{"compound": "orthorhombic LaTiSi2", "space_group": "Pmn21", "system": "+1% (001) biaxial strain", "method": "PET-OMAD-S (machine-learned potential)", "strain energy [meV per atom]": 2.365, "mean in-plane stress (negative in compression) [GPa]": 1.955}
{"compound": "InGa3O6", "space_group": "Cm", "system": "+1.5% biaxial strain in the (001) plane", "method": "GFN1-xTB (tight binding)", "strain energy [meV per atom]": 3.834, "mean in-plane stress (negative in compression) [GPa]": 3.375}
{"compound": "rhombohedral Sc2InAlN4", "space_group": "R-3m", "system": "-2% axial strain in the [0001] direction", "method": "PET-OMat-S (machine-learned potential)", "strain energy [meV per atom]": 5.006, "uniaxial stress (+ tensile, − compressive) [GPa]": -7.163}
{"compound": "Ti6Co3Al7", "space_group": "Pmm2", "system": "+3.6% shear strain between [100] and [010]", "method": "EAM (force field)", "strain energy [meV per atom]": 3.620, "τ_shear [GPa]": 2.007}
{"compound": "orthorhombic Hf2ZrNbO8", "space_group": "Pmm2", "system": "ε_biax = +1.5% in the (001) plane, all other strains zero", "method": "PBE", "strain energy [meV per atom]": 8.501, "mean in-plane stress (negative in compression) [GPa]": 8.277}
{"compound": "monoclinic HfSnS2Se2", "space_group": "Pm", "system": "[001] axis strained by +2%, remaining dimensions unchanged", "method": "PBE+D3(BJ)", "strain energy [meV per atom]": 2.836, "uniaxial stress (+ tensile, − compressive) [GPa]": 1.921}
{"compound": "orthorhombic MgZnSiO4", "space_group": "I212121", "system": "+0.5% axial strain in the [010] direction", "method": "MACE-MPA-0 (machine-learned potential)", "strain energy [meV per atom]": 0.054, "uniaxial stress (+ tensile, − compressive) [GPa]": 0.294}
{"compound": "SnSiGe2", "space_group": "R3m", "system": "-3% biaxial strain in the (0001) plane", "method": "PET-MAD-S 1.6 (machine-learned potential)", "strain energy [meV per atom]": 19.03, "mean in-plane stress (negative in compression) [GPa]": -4.263}
{"compound": "orthorhombic Mg2AuIn", "space_group": "Pmm2", "system": "+1% (010) biaxial strain", "method": "PET-OMat-S (machine-learned potential)", "strain energy [meV per atom]": 1.045, "mean in-plane stress (negative in compression) [GPa]": 0.788}
{"compound": "monoclinic SnSiO4", "space_group": "P2", "system": "-1.5% axial strain in the [010] direction", "method": "rigid-ion Morse (force field)", "strain energy [meV per atom]": 0.317, "uniaxial stress (+ tensile, − compressive) [GPa]": -0.418}
{"compound": "rhombohedral CdZn4S5", "space_group": "R3m", "system": "-1.2% (0001) biaxial strain", "method": "PET-OMAD-S (machine-learned potential)", "strain energy [meV per atom]": 2.528, "mean in-plane stress (negative in compression) [GPa]": -1.685}
{"compound": "orthorhombic SnGeO4", "space_group": "Cmmm", "system": "[010], [001] shear strain component = +0.75%", "method": "rigid-ion Morse (force field)", "strain energy [meV per atom]": 0.166, "τ_shear [GPa]": 0.669}
{"compound": "monoclinic Ti3SiO8", "space_group": "C2/m", "system": "+2% (001) biaxial strain", "method": "PET-OMat-S+D3(BJ) (machine-learned potential)", "strain energy [meV per atom]": 8.233, "mean in-plane stress (negative in compression) [GPa]": 6.807}
{"compound": "monoclinic InGaAl2As2Sb2", "space_group": "Pm", "system": "+1.2% (001) biaxial strain", "method": "r²SCAN", "strain energy [meV per atom]": 2.844, "mean in-plane stress (negative in compression) [GPa]": 1.388}
{"compound": "trigonal CdZnO2", "space_group": "P3m1", "system": "-2.25% (0001) biaxial strain", "method": "PET-OMAD-S+D3(BJ) (machine-learned potential)", "strain energy [meV per atom]": 6.807, "mean in-plane stress (negative in compression) [GPa]": -3.606}
{"compound": "fcc Al", "system": "+1% axial strain in the [111] direction", "method": "PET-OMAD-S (machine-learned potential)", "strain energy [meV per atom]": 0.542, "uniaxial stress (+ tensile, − compressive) [GPa]": 1.058}